Computed values

At the GGA-PBEsol level, O on Se's site next to a vacancy of Se in 2H-WSe2 in P63/mmc (2H polytype, at the measured lattice, charge -1, Cs but nearly C3v symmetry) shows a mean distance from O to 3 W neighbours (for the defect's O) of 2.048 Å.